Q: What does LAK on r2SCAN geometries give for an In atom (bonded to 5 O; 2.92 Å from the defect) at interstitial H (charge +1; as a hydroxyl; nearest metals Zn at 2.2 Å, Zn at 2.3 Å, In at 2.4 Å, Zn at 2.8 Å and In at 2.9 Å) in a-In-Zn-O (cation ratio In:Zn = 1:1) (remark: such values missed their lab check, which had only other elements; a learned potential made the glass)?
A: The ¹¹⁵In NMR quadrupolar coupling parameter C_Q is 98 MHz.

Q: What does HSE06 on r2SCAN geometries give for an O atom (bonded to 2 In, 1 Ga and 1 Zn; 3.04 Å from the defect) at an O vacancy holding one H (charge -1; as H on metal; the missing O was bonded to 1 In and 3 Ga; nearest metals Ga at 2.0 Å, Ga at 2.2 Å, Ga at 2.5 Å, In at 2.5 Å and In at 2.9 Å) in amorphous InGaZnO4 (remark: such values missed their lab check; a learned potential made the glass; metals trap two of the electrons, and in HSE06 such forms are almost never as stable as charge +1)?
A: The ¹⁷O quadrupolar coupling constant C_Q is 3.75 MHz.

Task: estimate the transition-state theory on rev-vdW-DF2//r2SCAN+rVV10 result for the reaction [C2H3O2]* + Ti(NMe2)4 → NMe2* + [C2H3O2]Ti(NMe2)3 (Ti(NMe2)4 = tetrakis(dimethylamido)titanium) at a full inhibitor layer of acetic acid (bound by AcOH + OH* → C2H3O2* + H2O; 3.4 per nm²), less one molecule per cell, on amorphous SiO₂ with 4.1×10¹⁴ OH/cm² (surface cell area 1.45 nm², p = 10 Pa) (remark: not checked against measurements; an unconfirmed saddle; one patch of a glass that a learned potential made; the separated products may be too high; the slab has a lower form; with estimated vibrations).
Answer: log10(r_net / s⁻¹) per site at 150 °C, competing reactions neglected -8.6, log10(r_net / s⁻¹) per site at 250 °C, competing reactions neglected -8.2 and log10(r_net / s⁻¹) per site at 350 °C, competing reactions neglected -7.9

Task: estimate the hybrid DFT (HSE06) result for substitutional carbon on the yttrium site in yttrium aluminum nitride (YAl₃N₄) in Cm (alloy with an ordered atomic arrangement) (remark: this method missed its lab check).
Answer: most positive stable charge 1 e and q_min (lowest stable charge state) -1 e

Q: What does transition-state theory on r2SCAN+rVV10 give for 3-hexyne adsorbed on amorphous Si₃N₄ with 4.3 NH₂ and 4.3 NH per 100 Å² of surface (A = 1.16 nm² per cell) (remark: not checked against measurements; one patch of a glass that a learned potential made; the slab has a lower form)?
A: The activation energy for molecular desorption from the Arrhenius equation at 250 °C is 0.64 eV, the log₁₀ of the Arrhenius prefactor for desorption of the intact molecule, in s⁻¹, at 250 °C is 16.9, the log10 of the rate coefficient for molecular desorption in s⁻¹ at 150 °C is 9.3, the log10 of the rate coefficient for molecular desorption in s⁻¹ at 250 °C is 10.7, the log10 of the rate coefficient for molecular desorption in s⁻¹ at 350 °C is 11.7 and the log10 of the rate coefficient for molecular desorption in s⁻¹ at 450 °C is 12.4.

Task: estimate the RPBE result for S substituting for Si at the Σ9 (221)[1-10] symmetric tilt grain boundary in fluorite CoSi2 (one solute per 1.27 nm² of boundary area) (remark: not checked against measurements).
Answer: free-surface minus interface segregation energy per solute atom (Rice-Wang, negative = embrittling), with the most stable site on either fracture surface -1.16 eV

Task: estimate the RPBE ΔSCF on r2SCAN+rVV10 geometries result for an O atom (in CO; bonded to C, and to W of the surface) of reacted tricarbonyl(1,3-cyclohexadiene)ruthenium (split into C8H8O2Ru (on W) and CO (on W)) on clean W(110) (adsorbed at a surface density of 0.88 × 10¹⁴ per cm²) (remark: not checked against measurements; other products may be lower).
Answer: core-level O 1s binding-energy shift (relative to O bonded to C in gaseous Ru(chd)(CO)3, after adding the adsorbate-free surface's work function) -3.29 eV

Task: estimate the PBEsol (partly with r2SCAN force constants) + T-matrix and Boltzmann transport result for substitutional germanium on the gallium site in zinc-blende gallium arsenide (charge state +1, free-carrier scattering neglected, defect concentration 1 × 10²⁰ cm⁻³) (remark: the same calculation in r2SCAN missed its lab check on dopants that give free carriers; the defect's scattering is probably a little low).
Answer: lattice thermal conductivity reduction at 300 K 4.9 % and excess thermal resistivity at 300 K 1.4 m K/kW

Q: What does r2SCAN + Boltzmann transport with a constant mean free path give for scandium palladium germanide (ScPdGe) in P6̄2m (r2SCAN-relaxed structure) (remark: this method missed its lab check; the bands' parts of the mean Hall coefficient nearly cancel, so unequal scattering could change even its sign)?
A: The Hall carrier density at 295 K from the absolute value of the average Hall coefficient is 12.1 ×10²² cm⁻³ and the μ_Hall/ℓ (T = 295 K, MFP ℓ in nm) is 0.353 cm²/Vs.

Q: What does CCSD(T)//ωB97X-D3(BJ) give for the dipolar dissociation (DD) channel e + AsOBr₃ → Br⁻ + [AsOBr₂]⁺ + e (gas phase, rearranged cation) (remark: not checked against measurements)?
A: The thermochemical reaction threshold ΔE(0 K) is 7.99 eV.

Task: estimate the PBE0-D3(BJ) result for the gas-phase reaction Rh(Me-amd)(C2H4)2 + NH3 → Rh(NH2)(C2H4)2 + HMe-amd (Me-amd: N,N'-dimethylacetamidinato) (remark: not checked against measurements; the saddle lies below the separated products; the barrier from the reactants' complex may be much higher).
Answer: enthalpy of activation, ΔH‡, at T = 298 K for a single step, with separated reactants as the zero of enthalpy -8.6 kJ mol⁻¹ and S(TS) − ΣS(separated reactants) at 298 K and 1 bar, one step -183 J/(mol K)

Q: What does DFT (r2SCAN) give for substitutional arsenic on the titanium site in rhombohedral BTO in R3m?
A: The nearest-neighbour As–O distance, charge state +1 is 1.83 angstrom, the As dopant offset from the lattice site at q = +1 is 0.09 angstrom, the nearest-neighbour As–O distance, charge state -1 is 1.85 angstrom and the As dopant offset from the lattice site at q = -1 is 0.31 angstrom.

Task: estimate the scalar-relativistic PBE0 result for the Tc + Sb system (two neutral atoms in free space) (lowest state found, head-on (180° c.m. scattering), c.m. energies) (remark: not checked against measurements).
Answer: internuclear separation at closest approach for E = 1000 eV 0.706 angstrom and internuclear separation at closest approach for E = 3000 eV 0.507 angstrom

Q: What does DFT (r2SCAN) give for P-4m2 Si₃Ge with 7.5×10²⁰ In atoms/cm³ occupying 2.08% of the Si positions (ordered alloy, periodic array of neutral dopants, site beside 2 Si and 2 Ge, at the undoped r2SCAN lattice, site symmetry mm2) (remark: not checked against measurements; another form is close in energy, and other methods may prefer it)?
A: The eigenstrain along the c axis is 0.392 %, the strain ⊥ c expected on cell optimisation is 0.246 %, the lattice strain Δa/a0 normalised by the number of dopant atoms per unit volume is 3.91 Å3 and the computed strain-only band gap change ΔEg on doping is 0.012 eV.

Task: estimate the PBEsol ΔSCF on r2SCAN+rVV10 geometries result for an O atom (bonded to W, and to Al and Ru of the surface) of intact adsorbed WOCl4 on bare RuAl(110) surface (adsorbed at a surface density of 1.00 × 10¹⁴ per cm²) (remark: not checked against measurements; at best metastable, as a reacted form is lower).
Answer: ΔBE(O 1s) vs. O bonded to W in WOCl₄(g) (adsorbate-free surface work function Φ added) -3.06 eV

Task: estimate the r2SCAN+rVV10 result for Pca21-phase HfO₂ containing Ce on 12.5% of the cation sites, the dopants grouped on adjacent sites (relaxed lattice, Hf₂₈Ce₄O₆₄ simulation cell).
Answer: density 10.008 g/cm3 and effective phonon frequency of the polar modes 293 cm-1

Q: What does HSE06+rVV10 on r2SCAN+rVV10 geometries give for one Cu adatom on freestanding monolayer h-BN with a single V_B, in-plane lattice expanded by 4% biaxially (initial adsorption site, periodic layer of 71 atoms per supercell)?
A: The energy of the highest occupied state referenced to the atom-side vacuum level is -6.57 eV and the absolute LUMO level on the vacuum scale, atom side is -4.38 eV.

Q: What does CCSD(T)//ωB97X-D3(BJ) give for the GeH⁺ + I + 2e⁻ channel in electron ionization of gaseous GeHI (remark: not checked against measurements)?
A: The thermochemical reaction threshold ΔE(0 K) is 10.50 eV.

Task: estimate the B3LYP-D4/C-PCM result for the second intermediate in the aqueous cleavage of the Zr-O bond of Zr(OH)3-OSi(OH)3 (a cluster model of a silicate of Zr) by HF2⁻ (3 further explicit waters, etchant at 1 mol/L, a path on which the metal first binds the new group; at this point: with the bond whole and a new group other than water on the metal).
Answer: d(Zr–O) for the bond to the leaving group 2.044 angstrom

Q: What does HSE06+rVV10 on r2SCAN+rVV10 geometries give for single K adatom on a free-standing pristine GaS monolayer (initial adsorption site, periodic layer of 64 atoms per supercell) (remark: the spin state depends on the k-mesh)?
A: The energy of the highest occupied state referenced to the atom-side vacuum level is -2.56 eV and the absolute LUMO level on the vacuum scale, atom side is -2.30 eV.

Task: estimate the B2GP-PLYP-D3(BJ)//ωB97X-D3(BJ) result for the GaCl₂(CO)⁺ + Cl + 2e⁻ channel in electron ionization of gaseous GaCl₃(CO) (remark: not checked against measurements).
Answer: thermochemical reaction threshold ΔE(0 K) 11.69 eV

Q: What does RPBE give for ε1-copper germanide (with b the longer of the a and b axes) (remark: not checked against measurements)?
A: The G/A (ballistic) across (001) is 0.657 ×10¹⁵ S/m², the G/A (ballistic) across (100) is 0.772 ×10¹⁵ S/m², the G/A (ballistic) across (010) is 0.767 ×10¹⁵ S/m², the G/A (ballistic) across (110) is 0.791 ×10¹⁵ S/m², the G/A (ballistic) across (101) is 0.746 ×10¹⁵ S/m² and the G/A (ballistic) across (011) is 0.700 ×10¹⁵ S/m².

Q: What does LAK on r2SCAN geometries give for a Zn atom (bonded to 4 O; 3.14 Å from the defect) at interstitial H (charge -1; as H on metal; nearest metals Zn at 1.7 Å, Zn at 1.8 Å, Zn at 2.4 Å, Zn at 2.6 Å and Zn at 2.6 Å) in a-InGaZnO (In:Ga:Zn = 1:1:4) (remark: such values missed their lab check; a learned potential made the glass; usually not the lowest form at this charge)?
A: The ⁶⁷Zn quadrupolar coupling constant C_Q is -21.5 MHz.

Q: What does DFT (r2SCAN) give for Rh in Fm-3m (in biaxial tension in (100), equal strains in the plane, free along its normal) (remark: run without spin, though a magnetic state lies lower at the highest stress; past the first instability in r2SCAN)?
A: The smallest elastic wave modulus when biaxially strained by 8% is 15.7 GPa.

Q: What does DFT (r2SCAN) give for an O vacancy with added 2 H near the interface of orthorhombic Hf0.5Zr0.5O2(100) on amorphous SiO2 (0.3 Å into the orthorhombic Hf0.5Zr0.5O2 from interface 1) (remark: one site in one model; the passivant doesn't stay bonded at the defect; this method missed its lab check)?
A: The O–H interatomic distance, q = +4 is 0.969 angstrom, the harmonic O-H stretch wavenumber, charge state +4 is 3685 cm-1, the anharmonically corrected O-H stretching frequency, q = +4 is 3498 cm-1, the harmonic vibrational frequency of the O-D stretch, charge +4 is 2683 cm-1 and the O-D stretch frequency including anharmonicity, defect charge +4 is 2583 cm-1.

Task: estimate the CCSD(T)//PBE0-D3(BJ) result for the gas-phase reaction CF3CHCHC(CF3)O → CF2CCHC(CF3)O + HF (remark: the same calculation in ωB97M-V missed its lab check on main-group barriers).
Answer: activation enthalpy at 298 K (one step) 327.0 kJ mol⁻¹

Q: What does HSE06 on r2SCAN geometries give for an In atom (neighbours O at 2.17, 2.17, 2.19, 2.21, 2.21 and 2.25 Å; nearest metal Zn at 2.96 Å; 7.25 Å from the defect) at an O vacancy (charge +1; the missing O was bonded to 2 Ga and 1 Zn; nearest metals Ga at 1.8 Å, Zn at 2.2 Å, Ga at 2.3 Å, Zn at 3.1 Å and Ga at 3.1 Å) in a-InGaZnO (In:Ga:Zn = 1:3:6) (remark: not checked against measurements; a learned potential made the glass; it may ionize in a larger cell; this method's Ga and In couplings were 30 to 70% too small in two measured radicals; the isotropic part lacks core polarization; this form is never the stable one in HSE06)?
A: The isotropic hyperfine constant A_iso of ¹¹⁵In is 24.9 MHz, the weakest principal hyperfine coupling to the indium-115 nucleus is 24.8 MHz, the principal hyperfine parameter Aii of ¹¹⁵In (second largest in magnitude) is 24.9 MHz and the principal ¹¹⁵In hyperfine coupling constant of greatest magnitude is 25.0 MHz.

Q: What does r2SCAN+rVV10 give for coherently strained Ir on W(110) (remark: this method missed its lab check on wetting)?
A: The ΔEf (ML 1) per atom vs. unstrained bulk metal, negative for wetting is -0.58 eV, the differential formation energy per atom of monolayer 2 (reference: unstrained bulk metal) is 0.60 eV, the differential formation energy per atom of monolayer 3 (reference: unstrained bulk metal) is 0.29 eV, the change in surface energy on adding the first monolayer, relative to the bulk metal is -1.33 J/m2, the Eb per atom at 1 ML vs. free atoms (positive = bound) is 8.16 eV and the subsurface burial energy of the first monolayer, per atom (negative if burial is favored) is 0.71 eV.

Q: What does HSE06 on r2SCAN geometries give for an O atom (of a hydroxyl; neighbours Zn at 2.10 Å (which has 5 O), In at 2.23 Å (5 O), Ga at 2.30 Å (4 O); H at 0.970 Å; 0.97 Å from the defect) at interstitial H (charge -1; as a hydroxyl; nearest metals Zn at 2.5 Å, Ga at 2.5 Å, In at 2.7 Å, Ga at 2.8 Å and Ga at 2.8 Å) in a-InGaZnO (In:Ga:Zn = 2:2:1) (remark: such values missed their lab check; a learned potential made the glass; metals trap two of the electrons, and in HSE06 such forms are almost never as stable as charge +1)?
A: The ¹⁷O quadrupolar coupling constant C_Q is -5.31 MHz and the asymmetry ηQ of the quadrupole coupling tensor is 0.78.

Task: estimate the RPBE//rev-vdW-DF2 result for AlH₃/Co(0001) (remark: the same calculation in rev-vdW-DF2 missed its lab check on binding energies; some starts fell apart, so it may be short-lived).
Answer: G_ads (harmonic), 10 Pa, 200 °C -0.43 eV, G_ads (harmonic), 10 Pa, 300 °C -0.19 eV and G_ads (harmonic), 10 Pa, 400 °C 0.05 eV

Task: estimate the scalar-relativistic ωB97M-V result for the Be + Cd system (two neutral atoms in free space) (pair energy minus the sum of the isolated-atom energies, lowest state found) (remark: not checked against measurements).
Answer: potential energy of interaction with the atoms 0.125 Å apart 8807.0 eV, potential energy of interaction with the atoms 0.15 Å apart 6400.8 eV, potential energy of interaction with the atoms 0.2 Å apart 3797.1 eV, potential energy of interaction with the atoms 0.25 Å apart 2433.1 eV, potential energy of interaction with the atoms 0.3 Å apart 1609.6 eV and potential energy of interaction with the atoms 0.35 Å apart 1099.2 eV

Task: estimate the LAK on r2SCAN geometries result for an O atom (bonded to 1 Ga and 2 Zn; 2.51 Å from the defect) at interstitial H (charge +1; as a hydroxyl; nearest metals Zn at 2.3 Å, Zn at 2.4 Å, Zn at 2.5 Å, Zn at 2.8 Å and Zn at 3.2 Å) in a-Ga-Zn-O (cation ratio Ga:Zn = 1:1) (remark: such values missed their lab check; a learned potential made the glass; the sign means little, as η is near 1).
Answer: ¹⁷O quadrupolar coupling constant C_Q -4.02 MHz